Calculated properties

We ran LAK on r²SCAN geometries on an O atom (bonded to 3 In; 2.66 Å from the defect) at an O vacancy (charge 0; the missing O was bonded to 3 In and 1 Zn; nearest metals In at 2.1 Å, In at 2.1 Å, Zn at 2.6 Å, In at 2.9 Å and Zn at 3.7 Å) in amorphous oxide with a metal composition of In:Ga:Zn = 10:1:1 (remark: such values missed their lab check; a learned potential made the glass) and found that its ¹⁷O quadrupolar coupling constant C_Q is 4.30 MHz.

We ran HSE06 on r²SCAN geometries on an O atom (bonded to 2 In, 1 Ga and 1 Zn; 3.78 Å from the defect) at an O vacancy holding one H (charge +1; as H on metal; the missing O was bonded to 2 Ga; nearest metals Ga at 1.8 Å, Ga at 2.4 Å, Zn at 2.7 Å, Ga at 2.9 Å and Zn at 3.0 Å) in amorphous oxide with a metal composition of In:Ga:Zn = 1:4:1 (remark: such values missed their lab check; a learned potential made the glass) and found that its ¹⁷O quadrupolar coupling constant C_Q is -2.45 MHz.

We ran HSE06 on r²SCAN geometries on an O atom (bonded to 2 In and 1 Zn at 1.93 to 2.14 Å) in amorphous In-Zn mixed oxide with a molar In-to-Zn ratio of 2:1 (melt-quench model no. 3, without defects) (remark: such values missed their lab check; a learned potential made the glass) and found that its ¹⁷O quadrupolar coupling constant C_Q is 5.16 MHz.

We ran LAK on r²SCAN geometries on an O atom (bonded to 2 Ga and 1 Zn; 3.94 Å from the defect) at interstitial H (charge -1; as a hydroxyl; nearest metals Zn at 2.3 Å, Ga at 2.4 Å, Ga at 2.5 Å, Zn at 2.6 Å and Ga at 3.3 Å) in amorphous Ga-Zn mixed oxide with a molar Ga-to-Zn ratio of 2:1 (remark: such values missed their lab check; a learned potential made the glass; it may ionize in a larger cell; metals trap two of the electrons) and found that its ¹⁷O quadrupolar coupling constant C_Q is 6.13 MHz.

When an O atom (bonded to 4 Zn; 2.90 Å from the defect) at an O vacancy holding one H (charge +1; as H on metal; the missing O was bonded to 1 Ga and 3 Zn; nearest metals Ga at 1.8 Å, Zn at 2.3 Å, Zn at 2.4 Å, Zn at 2.5 Å and Zn at 3.6 Å) in amorphous Ga-Zn mixed oxide with a molar Ga-to-Zn ratio of 1:2 is calculated with r2SCAN (remark: such values missed their lab check; a learned potential made the glass), the ¹⁷O quadrupolar coupling constant C_Q is -1.54 MHz and the quadrupole asymmetry parameter η is 0.81.

We ran r2SCAN on an O atom (bonded to 2 In and 1 Ga; 2.93 Å from the defect) at an O vacancy holding two H (charge 0; as two H on metals; the missing O was bonded to 1 In and 2 Ga; nearest metals Ga at 2.0 Å, In at 2.1 Å, Ga at 2.5 Å, In at 3.0 Å and Ga at 3.4 Å) in amorphous oxide with a metal composition of In:Ga:Zn = 2:3:1 (remark: such values missed their lab check; a learned potential made the glass) and found that its ¹⁷O quadrupolar coupling constant C_Q is 4.90 MHz and its quadrupole asymmetry parameter η is 0.50.

When an O atom (bonded to 2 In and 1 Ga; 3.44 Å from the defect) at an O vacancy with one H 4.2 Å away (charge -1; as H on metal; the missing O was bonded to 1 In and 2 Ga; the metals nearest to the vacant site are Zn at 1.7 Å, In at 1.8 Å, In at 2.3 Å, In at 2.4 Å and Ga at 3.5 Å) in amorphous oxide with a metal composition of In:Ga:Zn = 4:1:1 is calculated with LAK on r²SCAN geometries (remark: such values missed their lab check; a learned potential made the glass; metals trap two of the electrons, and in HSE06 such forms are almost never as stable as charge +1), the ¹⁷O quadrupolar coupling constant C_Q is 5.06 MHz.

We ran r2SCAN on an O atom (bonded to 3 Ga at 1.88 to 1.92 Å) in amorphous In-Ga mixed oxide with a molar In-to-Ga ratio of 1:5 (melt-quench model no. 7, without defects) (remark: such values missed their lab check; a learned potential made the glass) and found that its ¹⁷O quadrupolar coupling constant C_Q is 3.57 MHz and its quadrupole asymmetry parameter η is 0.85.

We ran HSE06 on r²SCAN geometries on an O atom (bonded to 1 Ga and 2 Zn; 2.98 Å from the defect) at an O vacancy (charge 0; the missing O was bonded to 1 Ga and 3 Zn; nearest metals Zn at 1.4 Å, Ga at 1.6 Å, Zn at 2.4 Å, Zn at 2.6 Å and Zn at 3.3 Å) in amorphous oxide with a metal composition of In:Ga:Zn = 1:3:6 (remark: such values missed their lab check; a learned potential made the glass; includes a lasting rearrangement of the glass) and found that its ¹⁷O quadrupolar coupling constant C_Q is 4.91 MHz.

When an O atom (bonded to 1 In and 2 Ga; 2.91 Å from the defect) at an O vacancy (charge 0; the missing O was bonded to 1 In and 3 Ga; nearest metals Ga at 1.4 Å, In at 2.0 Å, Ga at 2.3 Å, Ga at 2.6 Å and Ga at 3.5 Å) in amorphous oxide with a metal composition of In:Ga:Zn = 1:2:1 is calculated with LAK on r²SCAN geometries (remark: such values missed their lab check; a learned potential made the glass), the ¹⁷O quadrupolar coupling constant C_Q is 4.09 MHz.

We ran HSE06 on r²SCAN geometries on an O atom (bonded to 4 In; 2.73 Å from the defect) at an O vacancy holding two H (charge +2; as one H on metal and a hydroxyl; the missing O was bonded to 4 In; nearest metals In at 2.1 Å, In at 2.2 Å, In at 2.5 Å, In at 2.6 Å and Ga at 3.6 Å) in amorphous In-Ga oxide (In:Ga = 2:1) (remark: such values missed their lab check; a learned potential made the glass) and found that its ¹⁷O quadrupolar coupling constant C_Q is -2.92 MHz.

We ran r2SCAN on an O atom (bonded to 5 Zn; 2.78 Å from the defect) at an O vacancy (charge 0; the missing O was bonded to 4 Zn; nearest metals Zn at 1.4 Å, Zn at 1.6 Å, Zn at 1.7 Å, Zn at 2.3 Å and Zn at 3.1 Å) in amorphous In-Zn oxide (In:Zn = 1:2) (remark: such values missed their lab check; a learned potential made the glass) and found that its ¹⁷O quadrupolar coupling constant C_Q is -1.53 MHz and its quadrupole asymmetry parameter η is 0.60.